First-principles data

With ωB97M-V//ωB97X-D3(BJ), we obtain for e + IrFCl2 → F + IrCl2+ + 2e (dissociative ionization, gas phase) (remark: not checked against measurements) a 0 K thermochemical limit for the reaction of 13.20 eV.

Calculations on e + SiH2F → F + SiH2+ + 2e (dissociative ionization, gas phase) with B2GP-PLYP-D3(BJ)//ωB97X-D3(BJ) (remark: not checked against measurements) yield a 0 K thermochemical limit for the reaction of 14.34 eV.